Simulation summary

NiCu2ZnSb2 [I212121, #24], (012) surface
functional: RPBE
remark: on (012), next to Cu, Ni and Zn
dissociative chemisorption energy of H2 with fragments on neighbouring sites at the RPBE level: 0.36 eV

NaSrPd4Si4 [P4/mmm, #123], (001) surface
functional: RPBE
remark: on (001), next to Si
dissociative chemisorption energy of H2 with fragments on neighbouring sites at the RPBE level: -0.18 eV

K6Bi2O [C2/m], (100) surface
functional: RPBE
remark: on (100), next to K and O
dissociative chemisorption energy of H2 with fragments on neighbouring sites at the RPBE level: -0.69 eV

Rh5IrAs3 [I-4m2, #119], (103) surface
functional: RPBE
remark: on the Rh2Ir side of (103), next to Ir
dissociative chemisorption energy of H2 with fragments on neighbouring sites at the RPBE level: -0.51 eV

Li4MgO3 [Pbcn, #60], (100) surface
functional: RPBE
remark: on (100), next to Li and O
dissociative chemisorption energy of H2 with fragments on neighbouring sites at the RPBE level: -0.05 eV

Cu3TiTe4 [P-43m, #215], (100) surface
functional: RPBE
remark: on (100), next to Te
dissociative chemisorption energy of H2 with fragments on neighbouring sites at the RPBE level: 0.65 eV

CrB-type ScSi, (010) surface
functional: RPBE
remark: on (010), next to Sc
dissociative chemisorption energy of H2 with fragments on neighbouring sites at the RPBE level: 0.03 eV

NiCu6Ge [P4/mmm, #123], (112) surface
functional: RPBE
remark: on (112), next to Cu and Ni
dissociative chemisorption energy of H2 with fragments on neighbouring sites at the RPBE level: -0.63 eV